Simulation summary

hexagonal tantalum mononitride (P-6m2), Si_N center | RPBE on r2SCAN geometries (remark: not checked against measurements; may not be converged with the cell's size) | Si impurity formation energy, referenced to bulk Si and N2: 5.13 eV
a-In-Ga-O (cation ratio In:Ga = 3:1), In atom (bonded to 6 O; 3.88 Å from the defect) at interstitial H (charge -1; as a hydroxyl; nearest metals In at 2.6 Å, In at 2.8 Å, In at 2.8 Å, In at 2.9 Å and Ga at 3.0 Å) | r²SCAN (remark: not checked against measurements; a learned potential made the glass; the structure isn't a minimum in HSE06; it may ionize in a larger cell; metals trap two of the electrons, and in HSE06 such forms are almost never as stable as charge +1; includes a lasting rearrangement of the glass; without the cell's charged background, about 0.2 eV higher per unit of positive charge; with the core hole its sign may differ) | initial-state In 1s core-level shift (CLS) from the mean In binding energy in the defect-free film: 0.16 eV | initial-state chemical shift of the In 1s XPS binding energy from the same atom's defect-free value: 0.08 eV
hexagonal gallium(III) nitride, B_Ga-Zn_Ga complex, charge -1, C1 symmetry | r²SCAN | length of the shortest B–N bond at the defect center: 1.601 Å | net spin magnetic moment: 0 Bohr magnetons
a-Ga-Zn-O (cation ratio Ga:Zn = 1:2), Zn atom (neighbours O at 1.85, 1.87 and 2.05 Å; H at 1.81 Å; nearest metal Zn at 2.91 Å; 1.81 Å from the defect) at interstitial H (charge 0; as H on metal; nearest metals Zn at 1.8 Å, Zn at 1.8 Å, Zn at 2.0 Å, Zn at 2.6 Å and Ga at 2.8 Å) | LAK on r2SCAN geometries (remark: a learned potential made the glass; the structure isn't a minimum in HSE06; the isotropic part lacks core polarization; this form is never the stable one in HSE06) | ⁶⁷Zn isotropic hyperfine parameter A_iso: -29.2 MHz | principal ⁶⁷Zn HFCC (smallest in magnitude): -18.5 MHz | intermediate-magnitude principal component of the zinc-67 hyperfine interaction: -28.0 MHz | principal ⁶⁷Zn hyperfine coupling constant of largest magnitude: -41.0 MHz